First-principles data

tantalum hemicarbide [P-3m1], Au in solid solution, chemical potentials bounded by the elemental phases or spontaneous vacancy formation, competing compounds not considered / optB86b-vdW on r²SCAN geometries (remark: the same calculation in r2SCAN missed its lab check) / equilibrium activation energy of diffusion by Ta vacancies, from its most stable site (Ta-rich): 7.41 eV / equilibrium activation energy of diffusion by Ta vacancies, from its most stable site (C-rich): 6.41 eV
tantalum nitride [P-62m], Re in solid solution, chemical potentials bounded by the elemental phases or spontaneous vacancy formation, competing compounds not considered / DFT-r2SCAN (remark: this method missed its lab check; may not be converged with the cell's size; this route is in doubt) / equilibrium activation energy of diffusion by Ta vacancies, from its most stable site (Ta-rich): 6.09 eV / equilibrium activation energy of diffusion by Ta vacancies, from its most stable site (N-rich): 3.39 eV
tantalum carbide [Fm-3m], K in solid solution, chemical potentials bounded by the elemental phases or spontaneous vacancy formation, competing compounds not considered / RPBE on r²SCAN geometries (remark: the same calculation in r2SCAN missed its lab check) / equilibrium activation energy of diffusion by Ta vacancies, from its most stable site (Ta-rich): 7.66 eV / equilibrium activation energy of diffusion by Ta vacancies, from its most stable site (C-rich): 7.25 eV